First-principles data

With DFT-r2SCAN, we obtain for an O atom (bonded to 3 Ga at 1.82 to 1.93 Å) in am-Ga₂O₃ (sample 4, generated by quenching, no defect introduced) (remark: such values missed their lab check; a learned potential made the glass) a quadrupole coupling C_Q of ¹⁷O of 3.89 MHz and a field-gradient asymmetry η of 0.48. Calculations on an O atom (bonded to 2 In and 1 Ga; 3.41 Å from the defect) at an O vacancy holding one H (charge -1; as H on metal; the missing O was bonded to 1 In and 2 Ga; nearest metals In at 1.5 Å, Ga at 1.7 Å, Ga at 2.7 Å, Ga at 3.5 Å and In at 3.7 Å) in a-In-Ga-O (cation ratio In:Ga = 1:1) with LAK on r2SCAN geometries (remark: such values missed their lab check; a learned potential made the glass; metals trap two of the electrons, and in HSE06 such forms are almost never as stable as charge +1) yield a quadrupole coupling C_Q of ¹⁷O of 5.06 MHz. With HSE06 on r2SCAN geometries, we obtain for an O atom (bonded to 1 In and 3 Zn; 3.37 Å from the defect) at an O vacancy (charge 0; the missing O was bonded to 1 In, 1 Ga and 1 Zn; nearest metals Ga at 1.6 Å, Zn at 1.8 Å, In at 2.0 Å, Zn at 3.4 Å and Ga at 3.5 Å) in In-Ga-Zn oxide (amorphous, 1:2:1 metal atomic ratio) (remark: such values missed their lab check; a learned potential made the glass) a quadrupole coupling C_Q of ¹⁷O of -1.49 MHz. With DFT-r2SCAN, we obtain for an O atom (bonded to 1 In and 2 Ga; 3.70 Å from the defect) at an O vacancy (charge +2; the missing O was bonded to 3 In; nearest metals In at 2.3 Å, In at 2.5 Å, In at 2.7 Å, In at 3.2 Å and Ga at 3.5 Å) in amorphous InGaZnO4 (cooled at 270 K/ps) (remark: such values missed their lab check; a learned potential made the glass) a quadrupole coupling C_Q of ¹⁷O of 5.14 MHz and a field-gradient asymmetry η of 0.47. With DFT-r2SCAN, we obtain for an O atom (bonded to 1 In and 2 Ga; to 2 In and 2 Ga without the defect; 3.05 Å from the defect) at an O vacancy holding one H (charge +1; as H on metal; the missing O was bonded to 4 In; nearest metals In at 2.1 Å, In at 2.2 Å, In at 2.3 Å, Ga at 3.3 Å and In at 3.6 Å) in amorphous In-Ga oxide (In:Ga = 1:2) (remark: such values missed their lab check; a learned potential made the glass) a quadrupole coupling C_Q of ¹⁷O of 3.39 MHz and a field-gradient asymmetry η of 0.15. With LAK on r2SCAN geometries, we obtain for an O atom (bonded to 2 Ga and 1 Zn; 3.54 Å from the defect) at interstitial H (charge +1; as a hydroxyl; nearest metals Ga at 2.5 Å, Zn at 2.6 Å, Zn at 2.6 Å, Zn at 2.7 Å and Zn at 2.7 Å) in In-Ga-Zn oxide (amorphous, 1:3:2 metal atomic ratio) (remark: such values missed their lab check; a learned potential made the glass) a quadrupole coupling C_Q of ¹⁷O of 4.60 MHz. With DFT-r2SCAN, we obtain for an O atom (bonded to 2 In and 1 Zn; to 2 In, 1 Ga and 1 Zn without the defect; 3.82 Å from the defect) at interstitial H (charge -1; as H on metal; nearest metals Zn at 1.5 Å, In at 2.0 Å, In at 3.3 Å, Zn at 3.6 Å and In at 3.7 Å) in In-Ga-Zn oxide (amorphous, 1:1:2 metal atomic ratio) (remark: such values missed their lab check; a learned potential made the glass; usually not the lowest form at this charge; includes a lasting rearrangement of the glass) a quadrupole coupling C_Q of ¹⁷O of 3.69 MHz and a field-gradient asymmetry η of 0.57. Calculations on an O atom (bonded to 3 In and 1 Zn; 2.77 Å from the defect) at interstitial H (charge -1; as H on metal; nearest metals In at 1.8 Å, Zn at 2.3 Å, Zn at 2.7 Å, Zn at 2.9 Å and Zn at 3.0 Å) in amorphous In-Zn oxide (In:Zn = 1:1) with HSE06 on r2SCAN geometries (remark: such values missed their lab check; a learned potential made the glass; usually not the lowest form at this charge; includes a lasting rearrangement of the glass) yield a quadrupole coupling C_Q of ¹⁷O of 2.07 MHz. With HSE06 on r2SCAN geometries, we obtain for an O atom (bonded to 4 In; 3.30 Å from the defect) at interstitial H (charge -1; as H on metal; nearest metals In at 1.9 Å, In at 2.0 Å, In at 2.8 Å, In at 2.8 Å and In at 3.1 Å) in am-In₂O₃ (remark: such values missed their lab check; a learned potential made the glass; usually not the lowest form at this charge; includes a lasting rearrangement of the glass) a quadrupole coupling C_Q of ¹⁷O of -1.47 MHz. Calculations on an O atom (bonded to 2 In and 1 Zn at 1.92 to 2.15 Å) in In-Ga-Zn oxide (amorphous, 3:1:1 metal atomic ratio) (sample 1, generated by quenching, no defect introduced) with r2SCAN with semicore states (remark: such values missed their lab check; a learned potential made the glass) yield a quadrupole coupling C_Q of ¹⁷O of 4.92 MHz. Calculations on an O atom (bonded to 2 Ga and 1 Zn; 3.11 Å from the defect) at interstitial H (charge -1; as H on metal; nearest metals Zn at 1.6 Å, Zn at 1.7 Å, Zn at 2.9 Å, Ga at 3.0 Å and Zn at 3.2 Å) in a-Ga-Zn-O (cation ratio Ga:Zn = 1:2) with LAK on r2SCAN geometries (remark: such values missed their lab check; a learned potential made the glass; usually not the lowest form at this charge; the sign means little, as η is near 1) yield a quadrupole coupling C_Q of ¹⁷O of 4.89 MHz. With HSE06 on r2SCAN geometries, we obtain for an O atom (bonded to 2 In and 1 Ga; 3.36 Å from the defect) at interstitial H (charge +1; as a hydroxyl; nearest metals In at 2.3 Å, Ga at 2.6 Å, In at 2.6 Å, In at 2.7 Å and Ga at 2.9 Å) in In-Ga-Zn oxide (amorphous, 2:2:1 metal atomic ratio) (remark: such values missed their lab check; a learned potential made the glass) a quadrupole coupling C_Q of ¹⁷O of 5.56 MHz.